HSE12 gives MgY2Ni4Si3 in P-4m2 (biaxially strained by +0.5% in the (110) plane) a computed energy band gap of 0.0 eV.